Simulation summary

compound; space group; case; functional; remark; result
Co2Fe5; #12; uniaxial strain ∥ [010]: +1.5%; GGA-PBEsol; -; V/N 11.0 Å3/atom
Ni15CoFe4; #123; uniaxial strain ∥ [110]: -2%; r2SCAN meta-GGA; -; calculated band gap 0.00 eV
InS; #58; under +2.25% shear between [010] and [100]; DFT-LDA; doubtful: it relaxed to a cell whose proportions differ from the given one's by over 8%; "strain energy per atom 1.270 meV/atom; τ_shear 0.820 GPa"
Ga2In5BN8; #156; -; HSE06 hybrid DFT; -; calculated band gap 0.78 eV